DFT results

## orthorhombic platinum(IV) oxide [Pbcn]
HSE06+D3 results
calculated direct gap E_g^dir: 2.00 eV
density ρ: 12.13 g/cm^3
E_hull (compound itself excluded from the hull): 26 meV/atom
experimental value: PtO2 (phase not stated): density = 10200 kg/m³ (298 K)

## tavorite-type ferric hydroxysulfate
r2SCAN meta-GGA results
calculated direct gap E_g^dir: 1.84 eV

## monoclinic TiVF₆ [P2₁/c]
r2SCAN+U results
calculated direct gap E_g^dir: 0.76 eV

## Ba2Cu2ThS5 [C2/m]
HSE06 hybrid DFT results
calculated direct gap E_g^dir: 1.83 eV

## Sr3Cu2Cr2O5S2 [I4/mmm]
r2SCAN meta-GGA results
calculated direct gap E_g^dir: 1.50 eV

## tetragonal LiCaBN₂ [P4/nmm]
r2SCAN meta-GGA results
calculated direct gap E_g^dir: 2.64 eV

## cubic CaMgPb [F4̄3m]
r2SCAN meta-GGA results
calculated direct gap E_g^dir: 0.96 eV

## CuNiO(PO4) [C2/c]
r2SCAN meta-GGA results
calculated direct gap E_g^dir: 0.11 eV